Simulation summary

compound, space group, measured, method, remark, θD from elastic constants [K]
Hf3Al4B2, R32, -, PET-OMat-S (machine-learned potential), -, 402.8
ordered RbTa₀.₅Nb₀.₅S₃, "Imm2, orthorhombic", -, PBEsol, -, 185.1
SnCdLiNaS₃Se, "P1, triclinic", -, PET-OMat-S+D3(BJ) (machine-learned potential), -, 182.5
Ni₃Ag₂CuO₆, "C2/m, monoclinic", -, r2SCAN, doubtful, 311.2
AlMo₅, "Cmmm, orthorhombic", -, HSE06, -, 415.9
PtAg₅, "Cmmm, orthorhombic", -, PBEsol, -, 242.2
InPO4, I41/amd, -, r2SCAN, -, 539.3
Mg₂SbAsO₆, "Cmcm, orthorhombic", -, MACE-MPA-0 (machine-learned potential), -, 407.2
HfCu₂S₃, "C2/m, monoclinic", -, PBEsol, -, 259.6
TaB₂, "Pmmn, orthorhombic", "TaB2 (P6/mmm): Debye temperature 452 K (calorimetric, low-temperature heat capacity)", HSE06, -, 594.3
CrHf₅, "Cmmm, orthorhombic", -, PBEsol, -, 245.5
BaRh2In, R-3m, -, PBEsol, -, 217.7
ordered In₀.₇₅Ga₀.₂₅Sb₀.₂₅As₀.₇₅, "Amm2, orthorhombic", -, LDA, -, 248.2
ordered YCuSnSe₂.₅S₀.₅, "P1, triclinic", -, r2SCAN, -, 215.2
Cu₃PtRh₂, "Amm2, orthorhombic", -, HSE06, -, 329.8
NaInSnF6, P312, -, HISS, -, 179.2